surface reaction RuCl(CO)_ads → RuCl_ads + CO_ads over Ru(0001); RPBE//rev-vdW-DF2 (remark: this method puts whole depositions too far uphill); energy change of the surface reaction, each species adsorbed on its own -0.23 eV
methyl-functionalized amorphous SiO2 (model of SiOCH) with 2.8 Si-CH3/nm² and 1.4 OH/nm², reaction O-H* + Ru(tmm)(CO)3 → O-Ru(CO)3(tmm·H)* (Ru(tmm)(CO)3 = tricarbonyl(trimethylenemethane)ruthenium) at a full inhibitor layer of (dimethylamino)dimethyl(3,3,3-trifluoropropyl)silane (bound by SiMe2(C2H4CF3)(NMe2) + H* → SiC5H10F3* + C2H7N; 0.7 per nm²), 1.45 nm² cell; optB88-vdW//r²SCAN+rVV10 (remark: not checked against measurements; includes a rearrangement of the surface; one patch of a glass that a learned potential made; the slab may have a lower form); energy of the adsorbed products relative to the separated reactants 0.34 eV
clean (110) facet of Mo, reaction MoO2Cl2 → MoO2Cl* + Cl* at a full inhibitor layer of methoxytrimethylsilane (bound by SiMe3(OMe) → SiC4H11O* + ½ H2; 2.6 per nm²), 1.54 nm² cell; r²SCAN+rVV10 (remark: not checked against measurements); energy of the adsorbed products relative to the separated reactants -4.89 eV
clean (111) facet of Cu, reaction MeSO3H → O3SMe* + H* (by O-H scission; MeSO3H = methanesulfonic acid), 0.88 nm² cell; rev-vdW-DF2//r²SCAN+rVV10 (remark: not checked against measurements); reaction energy from the separated reactants to the adsorbed products, with the surface annealed -1.12 eV
the reaction SiI2N(C(CH3)(NCH(CH3)2))(CH(CH3)2)* → iPr-amd* + SiI2* on Ni-terminated δ-Ni2Si(100) (axes b < a < c), iPr-amd: N,N'-diisopropylacetamidinate; RPBE//rev-vdW-DF2 (remark: not checked against measurements; a bond is so stretched that an adsorbate may be little more than its pieces); energy change of the surface reaction, each species adsorbed on its own -0.74 eV
reaction Rh(EtCp)(cod)* → Rh(cyclo[CCH2CH2CHCHCH2CH2CH])(EtCp)* + H* on Rh(211), cod: 1,5-cyclooctadiene; r²SCAN+rVV10//rev-vdW-DF2 (remark: this method puts whole depositions too far uphill; the slab's lower magnetic state isn't used); energy change of the surface reaction, each species adsorbed on its own -0.36 eV